Computed values

According to r2SCAN with HSE06 band edges, Li at the Zn position in ZnYAsO in #129 (in the growth that favours it most) has a formation energy E$_f$ of the defect with charge 0 for a Fermi level at the top of the valence band of 0.50 eV and a formation energy E$_f$ of the defect with charge -1 for a Fermi level at the top of the valence band of 0.51 eV.
According to r2SCAN with HSE06 band edges, an O vacancy in Al$_3$GaO$_6$ in #2 (site 2i at 0.12 0.83 0.67, in the growth that favours it most) (remark: further charges may be stable) has a midgap formation energy of 2.08 eV.
According to r²SCAN, DyCu2Ge2(101) in I4/mmm (Cu-terminated, with Ge beneath) has a work function φ of 4.80 eV.
According to HSE06, F on O's site next to a vacancy of Ge in α-quartz GeO2 in P3121 (remark: F_O–v_Ge(-3) may not be converged; F_O–v_Ge can rearrange into a lower defect) has a metastable trap level E$_t$ − E$_v$ (2-/3-) of 3.68 eV and a metastable trap depth E$_c$ − E$_t$ (2-/3-) of 1.79 eV.
According to r2SCAN+rVV10, the (110) surface of Rb4Zr6CCl18 in C2/m (ending in Rb over Cl and Cl) has a perpendicular relaxation of the outermost rubidium atoms away from the slab's central plane of -1.09 Å.
According to r2SCAN+rVV10 with HSE06 band edges, a Se vacancy in Sn$_2$P$_2$Se$_6$ (tin selenohypodiphosphate) in #14 (site 4e at 0.1 0.19 0.94, in the growth that favours it most) has a formation energy E$_f$ of the defect with charge +2 for a Fermi level at the top of the valence band of 0.26 eV, a formation energy E$_f$ of the defect with charge +1 for a Fermi level at the top of the valence band of 0.69 eV, a formation energy E$_f$ of the defect with charge 0 for a Fermi level at the top of the valence band of 0.52 eV, a formation energy E$_f$ of the defect with charge -1 for a Fermi level at the top of the valence band of 2.17 eV and a formation energy E$_f$ of the defect with charge -2 for a Fermi level at the top of the valence band of 3.28 eV.
According to r²SCAN, the (102) surface of HoBi2O4Cl in P4/mmm (ending in O over O and Bi) (remark: 4f levels left out) has a computed surface band gap of 1.90 eV.
At the r2SCAN+rVV10 level, the (331) facet of Rb$_2$SbBr$_6$ (rubidium hexabromoantimonate(IV)) in #225 (terminated by 2 Br (out of RbBr$_3$) over RbBr (out of RbBr$_3$) and Sb) shows a surface energy γ of 0.18 J/m2.
At the r²SCAN level, the (001) surface of La3Mn4Sn4 in Immm (ending in half a plane of LaSn2 over La) shows a magnetization integrated within the sphere around each topmost Mn atom of 4.12 Bohr magnetons.
At the r2SCAN with HSE06 band edges level, Fe in an interstitial position in Si$_2$CN$_4$ in #41 (in equilibrium with the phases into which the crystal would decompose) shows a formation energy E$_f$ of the defect with charge +3 for a Fermi level at the top of the valence band of -1.33 eV, a formation energy E$_f$ of the defect with charge +2 for a Fermi level at the top of the valence band of -1.75 eV, a formation energy E$_f$ of the defect with charge +1 for a Fermi level at the top of the valence band of 0.14 eV, a formation energy E$_f$ of the defect with charge 0 for a Fermi level at the top of the valence band of 3.23 eV, a formation energy E$_f$ of the defect with charge -1 for a Fermi level at the top of the valence band of 6.78 eV and a formation energy E$_f$ of the defect with charge -2 for a Fermi level at the top of the valence band of 11.23 eV.
According to r²SCAN, the (001) facet of IrSrO$_4$ in #15 (terminated by O over O and SrIr, from the bulk band edges) has an electron affinity (EA) of 5.22 eV.
According to DD-RSH-CAM, interstitial As in HoAsO4 in I41/amd (remark: further charges may be stable; 4f levels left out) has a trap level E$_t$ − E$_v$ (5+/3+) of 2.55 eV, a trap depth E$_c$ − E$_t$ (5+/3+) of 5.57 eV, a trap level E$_t$ − E$_v$ (3+/+) of 3.75 eV, a trap depth E$_c$ − E$_t$ (3+/+) of 4.37 eV, a trap level E$_t$ − E$_v$ (+/-) of 5.61 eV and a trap depth E$_c$ − E$_t$ (+/-) of 2.51 eV.